compound, system, theory, remark, result
bare GaAs(110) surface, "surface As atom (bonded to 3 Ga, and to Al of the adsorbate; 0.2 Å below the adsorbate-free surface's top heavy atom) beside intact adsorbed AlEt3, coverage 0.74 × 10¹⁴ cm⁻²", r2SCAN ΔSCF on r2SCAN+rVV10 geometries, "its lab check passed, but had no case like this; partly dissociated, with a bond stretched by over 18%", core-level As 3d5/2 binding-energy shift (relative to the substrate's own line) 0.22 eV; initial-state part of the As 3d5/2 shift (relative to the substrate's own line) 0.05 eV; final-state (screening) part of the As 3d5/2 shift (relative to the substrate's own line) 0.17 eV
bare InAs(110), "surface As atom (bonded to H and 3 In; 0.4 Å below the adsorbate-free surface's top heavy atom) beside the adsorbed product of the step H2 → H* + H* (H2 dissociates at a bond to H), coverage 0.64 per nm²", PBEsol ΔSCF on r2SCAN+rVV10 geometries, "its lab check passed, but had no case like this; the product may have lower forms", core-level As 3d5/2 binding-energy shift (relative to the substrate's own line) 0.58 eV